PBEsol barriers and modes in the five-frequency model run on Pb in a dilute Ag–Pb alloy at 415 °C and −0.5 GPa (remark: positive pressure is hydrostatic tension) finished: log10 solute diff. coeff. (cm2/s) = -13.49
PBEsol barriers and modes in the five-frequency model run on Sn in a dilute Ag–Sn alloy at 220 °C and −0.8 GPa (remark: positive pressure is hydrostatic tension) finished: log10 solute diff. coeff. (cm2/s) = -18.87